Crystal  Method  Remark  Result
intralayer H interstitial in free-standing monolayer 1T-PtS2  rev-vdW-DF2  -  stable defect charge q (E_F = midgap) 0.00 e
Al adatom on free-standing monolayer SnSe (puckered)  r2SCAN+rVV10  -  stable defect charge q (E_F = midgap) 1 e
an adatom of Li on free-standing monolayer 1T-HfS2  dielectric-dependent range-separated hybrid r2SCAN  -  stable defect charge q (E_F = midgap) 1 e; maximum stable defect charge q_max 1 e; minimum stable charge state 0.00 e
2% biaxially compressed free-standing ML 2H-WS2 containing one Ta_W defect  r2SCAN+rVV10  -  stable defect charge q (E_F = midgap) -1 e
freestanding monolayer 2H-WSe2 with NH3 at the Se site  DFT-HSE06  a charge is only barely stable  stable defect charge q (E_F = midgap) 0.00 e; maximum stable defect charge q_max 2 e; minimum stable charge state -1 e
substitutional Ag on the Mo site in freestanding 2H-MoSe2 monolayer  rev-vdW-DF2  -  stable defect charge q (E_F = midgap) 0.00 e